PbAgDy [P6_3mc, #186] by HSE06 hybrid DFT => calculated bandgap 0.00 eV
TlRuOCl4, neutral vacancy on the Tl sublattice in a sheet, 28-atom supercell by GGA-PBEsol => electron work function 6.65 eV
ZrHfCN (100) surface [I-4m2, #119], film thickness 6.9 Å by GGA-PBEsol (remark: doubtful) => N(E) within ~0.2 eV of EF 0.277 states/eV per atom
enargite-type Cu3PS4 by HSE06 hybrid DFT => calculated maximum gap around the Fermi energy 2.471 eV, calculated highest occupied to lowest unoccupied eigenvalue gap 2.471 eV
NbPd6Zn [P4/mmm], neutral Zn vacancy, 32-atom cell, from the pure elements by GGA-PBEsol => E_f 2.81 eV
Hf6PdIn2 [P-62m], neutral Hf interstitial, 27-atom cell, from the pure elements by GGA-PBEsol => E_f 4.16 eV
Ca5Mg4Y [P4/mmm] by GGA-PBEsol => cell volume per atom 31.3 Å3/atom
EuFCl (100) surface [P4/nmm, #129], film thickness 8.0 Å by HSEsol => calculated bandgap 2.44 eV
HgBe3Te4 [P-43m, #215] by DD-r²SCANH => calculated bandgap 1.85 eV
Al5Co6Nb [Cmmm, #65], neutral vacancy on the Co sublattice (next to 6 Al, 6 Co and 2 Nb), supercell size: 36 atoms, reference: pure elements by MACE-MPA-0 (machine-learned potential) => E_f 1.05 eV
Ga7P3As4 [Imm2], Sn substituting for Ga (site 4 of 7), 1 in 14 by r²SCAN+rVV10 => substitution energy 1.91 eV
In2GaTe3 [I4/mmm] by DFT-LDA => N(E) within ~0.2 eV of EF 0.454 states/eV per atom